Simulation summary

1. Fe₃Co₂Mn (space group P4/mmm, No. 123), -2% equibiaxial strain in (001): MEAM (force field) energy relative to the unstrained cell 4.520 meV/atom, mean in-plane stress, positive in tension -2.828 GPa